Task: estimate the r²SCAN result for Hf3Zr2Nb2N7 (R3m).
Answer: elastic constant C33 440.8 GPa, elastic constant C44 204.6 GPa and Hill-averaged Poisson ratio 0.255

Q: What does GGA-PBEsol give for a rhombohedral Ca₄S₃(101̄1) slab (R3̄m) (10.2 Å thick film)?
A: The E_vac − EF is 3.72 eV.